Simulation summary

## orthorhombic LiCl·H2O in Cmcm
r2SCAN+rVV10 results
theoretical density: 1.57 g/cm^3
energy relative to the most stable decomposition products: 50 meV per atom
cohesive energy: 3.56 eV per atom
experimental value: LiCl(H2O) (phase not stated): density 1.78 g/cm³ (298 K)

## tetragonal Al4Pt2Ir2Co in I4/mmm
r2SCAN results
theoretical density: 12.97 g/cm^3
cohesive energy: 5.83 eV per atom
electronic DOS g(EF): 0.242 per eV per atom

## orthorhombic AlCoMgO4 in Imma
r2SCAN results
theoretical density: 4.39 g/cm^3
energy relative to the most stable decomposition products: -1 meV per atom
cohesive energy: 5.60 eV per atom

## trigonal Sn2Co2ScLi in P-3m1
r2SCAN results
theoretical density: 6.48 g/cm^3
energy relative to the most stable decomposition products: 114 meV per atom
cohesive energy: 3.83 eV per atom
electronic DOS g(EF): 0.33 per eV per atom